First-principles data

HSE06 gives the complex formed by a substitutional nitrogen impurity at the oxygen site and a substitutional titanium impurity at the zirconium site in monoclinic O2Zr (P21/c) (charge +2, spin 1/2, on the O site with 3 Zr at a mean 2.09 Å, about C1 symmetry, nucleus: Zr with 6 O at 2.05 to 2.27 Å and 1 N at 2.37 Å, 2.37 Å from the atom with the most spin) an atomic spin population (Voronoi partitioning) of -0.004 electrons, a spin-up minus spin-down s occupation in the atom's PAW sphere of -0.001 electrons and a d contribution to the site's PAW-sphere spin magnetisation of -0.004 electrons.
HSE06 on r²SCAN geometries gives a Zn atom (bonded to 5 O; to 4 O without the defect; 2.69 Å from the defect) at interstitial H (charge -1; as a hydroxyl; nearest metals Zn at 2.4 Å, Ga at 2.5 Å, In at 2.6 Å, Zn at 2.7 Å and Zn at 2.7 Å) in amorphous In-Ga-Zn oxide (In:Ga:Zn = 1:4:1) (remark: such values missed their lab check; a learned potential made the glass; it may ionize in a larger cell; metals trap two of the electrons, and in HSE06 such forms are almost never as stable as charge +1) a ⁶⁷Zn quadrupole coupling constant (C_Q) of -8.4 MHz.
PBEsol ΔSCF on r²SCAN+rVV10 geometries predicts that a surface O atom (bonded to 3 Y, and to Mo of the adsorbate; 0.4 Å above the adsorbate-free surface's top heavy atom) beside reacted MoF6 (split into F5Mo (on O and Y) and F (on Y)) on clean (111) facet of bixbyite-structured Y2O3 (at a coverage of 0.52/nm²) (remark: its lab check passed, but had no case like this; other products may be lower; less sure, as electrons probably drifted into a level that the hole pulls down) has an O 1s core-level binding energy (CLBE, from the surface's pre-adsorption vacuum level, aligned to one measured peak) of 536.50 eV and an O 1s core-level shift with respect to the substrate line of 2.46 eV.
HSE06-D3(BJ)//r²SCAN+rVV10 predicts that the etch step (*Si)2SiF2 + Cl2(g) → (*Si)SiClF2 + *SiCl (Cl2 breaking the Si-Si back bond; once the site has reacted with 1 F2) on F-terminated Si(100)-(2×1) (one F per dimer atom) (1.18 nm² slab model) (remark: r2SCAN+rVV10 missed its lab check on barriers; a lower path may exist; for an etchant aimed at that atom, though a free one may go elsewhere) has a barrier height ΔE‡ above the adsorbed pre-reaction complex of 0.87 eV, a transition state energy ETS referenced to the free reactants of 0.65 eV and an overall Ea (max. rise from any state to a later state) of 0.87 eV.
r2SCAN predicts that bulk CdTe (F-43m) in which 1.56% of the tellurium sites are occupied by phosphorus (impurity density 2.3×10²⁰ cm⁻³) (ordered neutral dopants, r2SCAN+rVV10 lattice parameters of the pristine host, spin-orbit coupling neglected) (remark: not checked against measurements) has an E_VBM − EF of 0.077 eV and a distance of the Fermi level below the bottom of the conduction band of 1.263 eV.
PBEsol on r²SCAN+rVV10 geometries predicts that a shorted capacitor of tetragonal (P4mm) PbZr0.5Ti0.5O3 (001) between VN(001) electrodes (17 cation planes thick, ending in PbO, ordered alloy, rock-salt VN strained to fit the film, abrupt single-domain model) (remark: the same calculation in r2SCAN+rVV10 missed its lab check; carriers spilled into the film in r2SCAN+rVV10, so barriers and fields reflect a pinned band edge, not the interface; includes any change in the interface's bonding) has an electron barrier change ΔΦn upon polarization switching (away from the electrode minus toward it) of -0.56 eV.
r2SCAN gives an oxygen self-interstitial in bixbyite In2O3 (Ia-3) (charge -2, C3 symmetry, local vibrational mode: the highest of 3, 2-fold degenerate) (remark: its lab check passed, but had no case like this) a harmonic ¹⁶O → ¹⁸O isotope shift for the defect O atom of -5.3 1/cm.
HSE06 predicts that the complex formed by a substitutional lutetium impurity at the hafnium site and a substitutional lutetium impurity at the hafnium site in baddeleyite-type HfO2 (M_tot = 0 μ_B at q = 0, M_tot = 1 μ_B at q = -1, metastable state at q = -1) (remark: one charge is never the lowest (negative U)) has a (0/1-) level relative to the valence band maximum of 1.55 eV and a (0/1-) level's depth below the conduction band minimum of 4.17 eV.
PBEsol + non-self-consistent spin-orbit coupling on rescaled r²SCAN geometries gives a free-standing 1.05 nm diameter [110] nanowire of PtAl2 (Fm-3m) (21 atoms per repeat, as Al14Pt7) (remark: partly reconstructed from the ideal cut) a density of states at the Fermi level of 0.486 states/(eV atom).
HSE06 gives the complex formed by magnesium at a substitutional site and the hydrogen interstitial in cubic diamond (C) (minimum-energy configuration at every charge state) a ΔE^f (q = -1, EF = Ev, hydrostatic, ΔV/V0 = -1.5%) of 570 meV, a ΔE^f (q = -1, EF = Ev, hydrostatic, ΔV/V0 = +1.5%) of -563 meV, an E_f(ε) − E_f(0) for charge state q = -1 with EF at the VBM, biaxial strain ε = -2% in the (001) plane, most favorable orientation of 1108 meV, an E_f(ε) − E_f(0) for charge state q = -1 with EF at the VBM, biaxial strain ε = +2% in the (001) plane, most favorable orientation of -1615 meV, a strain-induced shift in formation energy for the lowest-energy defect orientation, uniaxial stress along [110], -1% strain, q = -1, EF = E_VBM of 155 meV and a strain-induced shift in formation energy for the lowest-energy defect orientation, uniaxial stress along [110], +1% strain, q = -1, EF = E_VBM of -480 meV.
r²SCAN-D4/SMD//B3LYP-D4 predicts that the wet-etch step in which aqueous HF2⁻ breaks the Hf-O bond of the HfO2 cluster model Hf(OH)3-OHf(OH)3 (4 additional explicit waters, etchant concentration 1 mol/L, via initial coordination of the entering group to the metal) (remark: this method missed its lab check; the metal has fewer neighbors than in many solids, so may react far more easily than its film; the metal may hold too few waters; ωB97M-V's barriers on metals are below measured ones; forms with a further bridge, which can be much lower, were left out) has a maximum Gibbs energy rise from the reactants or any minimum to a later transition state at 25 °C of 49.9 kJ/mol and a decadic logarithm of the Eyring–Polanyi rate per bond in s⁻¹ at 25 °C with etchant at 1 mol dm⁻³ of 4.1.
rev-vdW-DF2//r²SCAN+rVV10 gives the etch step F2(g) → 2 F (together on the site's own Ge), with the surface's Ge-Ge (the named bond) and Ge-Ge (the named bond) parted, which frees GeBr2F2 (the first reaction of F2 near the Ge-Ge back bond of (*Ge)2GeBr2; once the site has reacted with 1 Br2) on Ge(111):Br with one Br per top Ge (A = 1.25 nm² per surface cell) (remark: not checked against measurements; an adsorbed atom starts beneath the surface; includes the strain of a crowded layer) a reaction energy ΔEr from the isolated reactants to the product of -7.87 eV.
r²SCAN ΔSCF on r²SCAN+rVV10 geometries predicts that a C atom (in C3H6O; bonded to 3 H and C; one of 2 alike) of reacted acetone (turned into C4H9O (with CH3 from the slab, on Si)) on a-SiO2 with 2.1 OSiMe3/nm² and 2.1 OH/nm² (at a coverage of 0.69/nm²) (remark: its lab check passed, but had no case like this; one small patch, and a learned potential made the glass; the surface is metastable, as it has a lower form; other products may be lower) has a C 1s core-level binding energy (CLBE, from the surface's pre-adsorption vacuum level, aligned to one measured peak) of 289.42 eV.
LAK on r²SCAN geometries gives an O atom (bonded to 1 In and 2 Ga; 1.92 Å from the defect) at interstitial H (charge +1; as a hydroxyl; nearest metals Ga at 2.2 Å, In at 2.6 Å, In at 2.6 Å, In at 2.7 Å and In at 2.7 Å) in amorphous indium-gallium oxide (3:1 In:Ga) (remark: such values missed their lab check; a learned potential made the glass) an oxygen-17 quadrupolar coupling C_Q of 4.49 MHz.
LAK on r²SCAN geometries gives a Ga atom (bonded to 5 O; 2.64 Å from the defect) at an O vacancy holding one H (charge -1; as H on metal; the missing O was bonded to 2 Ga and 1 Zn; nearest metals Ga at 1.2 Å, Ga at 1.7 Å, Zn at 2.7 Å, Ga at 3.5 Å and Zn at 3.6 Å) in amorphous gallium-zinc oxide (1:1 Ga:Zn) (remark: such values missed their lab check; a learned potential made the glass; metals trap two of the electrons) a ⁷¹Ga quadrupolar coupling constant C_Q of -22.8 MHz.
LAK on r²SCAN geometries predicts that a Ga atom (neighbours O at 1.81, 1.84, 1.90 and 1.91 Å; nearest metal Ga at 2.80 Å; 4.74 Å from the defect) at an O vacancy with one H 4.1 Å away (charge 0; as H on metal; the missing O was bonded to 1 In and 2 Ga; the metals nearest to the vacant site are In at 1.7 Å, Ga at 2.3 Å, Zn at 2.3 Å, Zn at 3.8 Å and Ga at 3.8 Å) in low-density amorphous InGaZnO4 (4.75 g/cm³) (remark: not checked against measurements; a learned potential made the glass; the isotropic part lacks core polarization; this form is never the stable one in HSE06) has an a_iso for ⁶⁹Ga of 90.0 MHz, a ⁶⁹Ga principal hyperfine coupling (smallest in magnitude) of 85.0 MHz, a principal value of A(⁶⁹Ga) with the second-largest magnitude of 86.0 MHz and a ⁶⁹Ga hyperfine principal value (largest in magnitude) of 98.0 MHz.
ωB97M-V//r²SCAN+rVV10 gives the ligand transfer F* + SiBr4 → Br* + SiFBr3, which hands Br to a top Al atom (originally bonded to 2 O and 2 F) on amorphous-phase Al2O3, θ(F) = 7.2 nm⁻² (A = 1.11 nm² per surface cell) (remark: not checked against measurements; one patch of a glass that a learned potential made; the surface is metastable, as it has a lower form) an adsorption energy of the reactant in the initial state, negative when bound of -0.71 eV, a reaction energy ΔE = E(separated products) − E(separated reactants) of -0.32 eV, a reaction energy to the adsorbed products, referenced to the separated reactants, excluding desorption of -0.73 eV and an E_des of the gaseous product of 0.41 eV.
r2SCAN gives an In atom (bonded to 5 O; to 4 O without the defect; 2.94 Å from the defect) at interstitial H (charge -1; as a hydroxyl; nearest metals In at 2.7 Å, In at 2.7 Å, In at 2.9 Å, In at 3.3 Å and In at 3.3 Å) in amorphous indium-zinc oxide (5:1 In:Zn) (remark: such values missed their lab check, which had only other elements; a learned potential made the glass; metals trap two of the electrons, and in HSE06 such forms are almost never as stable as charge +1; includes a lasting rearrangement of the glass) a C_Q (e²qQ/h) of ¹¹⁵In of -234 MHz and a quadrupolar asymmetry parameter ηQ of 0.68.
PBEsol on HSE06 geometries gives a substitutional platinum impurity at the silicon site in 4H-CSi (P63mc) (at the h site of the Si sublattice in 4H, 0 charge state, total spin 1, near-Cs symmetry) (remark: the ground state is unsure) a total spin population on the C atoms of 1.08 electrons, a total spin population on the Pt atoms of 0.58 electrons and a total spin population on the Si atoms of 0.33 electrons.
HSE06 gives a Ge2Si≡Si• center near the interface of HfO2/SiO2 with Si0.75Ge0.25(001) coherently strained to Si (0.6 Å into the Si0.75Ge0.25 from interface 4, the lower (001) face of Si0.75Ge0.25 against SiO2, total charge -1, reaction: Si-H → bare Si + H in a nearby bond) (remark: one path at one site in one model; the bonds that change differ from those named; this method missed its lab check) an energy of the transition state relative to the neutral passivated site alone and an electron at the conduction edge of Si0.75Ge0.25 of 2.60 eV and an energy of the final state relative to the neutral passivated site alone and an electron at the conduction edge of Si0.75Ge0.25 of 2.11 eV.
DD-RSH-CAM predicts that a substitutional palladium impurity at the bismuth site in BiSbTe3 (P2/m) (atomically ordered alloy) (remark: an unsure finite-size correction; spin-orbit coupling matters here, and is left out; less sure for a partly filled d or f shell; a less sure level; this method missed its lab check) has a (0/1-) level relative to the valence band maximum of 0.01 eV and a (0/1-) level's depth below the conduction band minimum of 0.46 eV.
RPBE on r²SCAN geometries predicts that Re migration by the vacancy mechanism in RuAl (Pm-3m) (on Al's site, paired with a vacancy of Al) (remark: not checked against measurements; activation energies built on it missed their lab check) has a 3D migration barrier of 4.33 eV and a highest transition-state energy among the impurity hops, referenced to the ground-state impurity–vacancy complex of 4.33 eV.
optB88-vdW on rev-vdW-DF2 geometries predicts that an ordered monolayer of the sulfonic acid C6H6O3S (R-SO3H → RSO3* + H*, R = phenyl, H* on a surface anion) on rutile TiO2, clean (110) surface (Γ = 5.23 molecules nm⁻², 2/cell) (remark: not checked against measurements; sensitive to the slab's thickness; not every molecule is bonded to the surface; protons moved, so the layer isn't quite the equation's product) has an average reaction energy per adsorbate (uncoated surface and gas as reference, negative = favourable) of -1.96 eV.
r2SCAN predicts that an O atom (bonded to 1 In and 3 Zn; 3.40 Å from the defect) at an O vacancy holding two H (charge 0; as two H on metals; the missing O was bonded to 2 In and 1 Zn; nearest metals Zn at 1.8 Å, In at 1.9 Å, In at 2.4 Å, In at 3.1 Å and Zn at 3.6 Å) in amorphous indium-zinc oxide (1:2 In:Zn) (remark: not checked against measurements; a learned potential made the glass; with the core hole its sign may differ) has an initial-state O 1s core-level binding energy shift relative to the O average in the defect-free film of 0.49 eV and an O 1s binding energy shift in the initial-state approximation, relative to the same atom without the defect of 0.32 eV.